formula	symmetry	case	functional	result	expt.
delafossite LaCuO$_2$	-	-	DFT (PBE)	ρ$_{calc}$ 5.269 g cm⁻³; average nearest-neighbor distance 1.987 Å; a 3.864 Å; lattice parameter c 17.14 Å; Cu-site bond length averaged over the 2 nearest neighbours 1.831 Å	a = 3.833, c = 17.092 Å (delafossite)
SiO$_2$	Pbca	-	DFT (PBEsol)	ρ$_{calc}$ 4.093 g cm⁻³; average nearest-neighbor distance 1.762 Å; a 4.695 Å; lattice constant b 8.305 Å; lattice parameter c 5.001 Å; Si-site bond length averaged over the 6 nearest neighbours 1.782 Å	SiO2 (amorphous, quartz glass): density = 2210 kg/m³ (293 K)
CSi$_3$	R3	-	DFT (PBE)	ρ$_{calc}$ 2.684 g cm⁻³; average nearest-neighbor distance 1.943 Å; a 5.996 Å; lattice parameter c 17.21 Å; C-site bond length averaged over the 4 nearest neighbours 1.911 Å	-
Na$_2$LiAlH$_6$	Fm$\bar{3}$m	-2% uniaxial strain along [110]	DFT (PBEsol)	ρ$_{calc}$ 1.498 g cm⁻³; average nearest-neighbor distance 1.913 Å; shortest Al nearest-neighbour distance 1.741 Å; maximum first-shell Al–neighbour separation r$_{max}$ 1.756 Å; average transverse strain 0.365 %	unstrained Na2LiAlH6 (Fm-3m): density = 1.405 g/cm³
AlNbO$_4$	Imm2	-	DFT (PBE)	ρ$_{calc}$ 3.004 g cm⁻³; average nearest-neighbor distance 1.836 Å; a 3.815 Å; lattice constant b 6.022 Å; lattice parameter c 8.850 Å; Al-site bond length averaged over the 5 nearest neighbours 1.870 Å	-
AuSn$_2$	Fm$\bar{3}$m	-	DFT (PBEsol)	ρ$_{calc}$ 9.689 g cm⁻³; average nearest-neighbor distance 2.892 Å; a 6.678 Å; Au-site bond length averaged over the 8 nearest neighbours 2.892 Å	AuSn2 (Pbca): density = 10.168 g/cm³ (296.9 K, specific gravity of alloy at this composition)
L10 NiFe	P4/mmm	-	DFT (PBE)	ρ$_{calc}$ 8.408 g cm⁻³; average nearest-neighbor distance 2.514 Å; a 2.514 Å; lattice parameter c 3.580 Å; minimum Ni–neighbor distance d$_{min}$ 2.514 Å	a = 2.533, c = 3.582 Å (tetrataenite, tetraauricupride type, primitive tetragonal cell, Z=1); NiFe (tetrataenite, P4/mmm): density = 8.28 g/cm³
LuIn$_3$	Pm$\bar{3}$m	-2.4% biaxial strain in the (001) plane	DFT (PBEsol)	ρ$_{calc}$ 9.685 g cm⁻³; average nearest-neighbor distance 3.113 Å; shortest Lu nearest-neighbour distance 3.113 Å; maximum first-shell Lu–neighbour separation r$_{max}$ 3.182 Å; out-of-plane strain ε$_⊥$ for the (001) orientation 1.884 %	-
Sr$_2$TiSnO$_6$	P4/mmm	-	r2SCAN meta-GGA	ρ$_{calc}$ 5.708 g cm⁻³; average nearest-neighbor distance 2.131 Å; a 3.999 Å; lattice parameter c 7.966 Å; Ti-site bond length averaged over the 6 nearest neighbours 1.975 Å	-
trigonal GeSb$_4$Te$_7$	-	-	rVV10	ρ$_{calc}$ 6.054 g cm⁻³; average nearest-neighbor distance 3.072 Å; a 4.377 Å; lattice parameter c 24.02 Å; Sb-site bond length averaged over the 6 nearest neighbours 3.151 Å	density = 6.503 g/cm³ (trigonal, calculated from lattice parameters), a = 4.21, c = 23.65 Å (hexagonal)
ordered TlGaSe$_{1.5}$Te$_{0.5}$	P3m1	-	PBE+D3(BJ)	ρ$_{calc}$ 6.665 g cm⁻³; average nearest-neighbor distance 2.631 Å; a 4.015 Å; lattice parameter c 16.29 Å; Tl-site bond length averaged over the 4 nearest neighbours 2.753 Å	-
Zr2NbN3	P-3m1	-	DFT (PBE)	ρ$_{calc}$ 7.536 g cm⁻³; average nearest-neighbor distance 2.258 Å; a 3.213 Å; lattice parameter c 7.822 Å; Zr-site bond length averaged over the 6 nearest neighbours 2.281 Å	-